Computed values

rev-vdW-DF2 predicts that the band of the Si-O stretch of OH bonded to Si (mixed with the bend of OH bonded to Si; motion of the slab's own bonds; the lower in wavenumber of 2 such; 2 modes per cell) at the reacting site before the step O-SiMe3* + SiH(NMe2)3 → O-SiH(NMe2)2* + SiMe3(NMe2) (earlier: SiMe3(NMe2) binds at O-H and loses NMe2 as HNMe2) on α-cristobalite SiO₂(101) with a single-silanol density of 4.9 nm⁻² (1.6 nm² per periodic cell) has a ⟨d⟩ of the stretching bonds of 1.645 Å.